Computed values

Tb2RuB6 in Pbam, neutral B vacancy, site 4h at 0.11 0.97 0.5, B-rich by r²SCAN => defect formation enthalpy ΔH$_f$ 2.5 eV
La2Sn2O7 in Fd-3m, neutral La vacancy, La-rich by r²SCAN => defect formation enthalpy ΔH$_f$ 13.9 eV
hafnium disulfide (HfS$_2$) in No. 194, neutral S-site vacancy, S-rich growth conditions by r2SCAN+rVV10 (remark: Another defect let the crystal relax to a form that is 11 meV per atom lower, so the crystal is unstable at 0 K, and these numbers are for the undistorted form) => defect formation enthalpy ΔH$_f$ 4.0 eV
reidite (ZrSiO4) in I41/a, neutral Zr vacancy, Zr-rich by r²SCAN => defect formation enthalpy ΔH$_f$ 17.3 eV
langasite-type BNGS, neutral Si-site vacancy, Si-rich growth conditions by r²SCAN => defect formation enthalpy ΔH$_f$ 12.6 eV
Pd6Pt3Sn in P21/m, neutral Pd vacancy, site 2e at 0.36 0.25 0.8, Pd-rich by r²SCAN (remark: ends as Sn on Pd's site beside a vacancy of Sn) => defect formation enthalpy ΔH$_f$ 0.2 eV
KGa$_3$ in No. 119, neutral K-site vacancy, lattice site 2a (0 0 0), μ_K at the K-rich limit by r²SCAN => defect formation enthalpy ΔH$_f$ 0.9 eV
Ru$_3$IrO$_8$ in No. 71, neutral O-site vacancy, 8n position, fractional coordinates 0.25, 0.19, 0, O-rich chemical potential by r²SCAN => defect formation enthalpy ΔH$_f$ 3.9 eV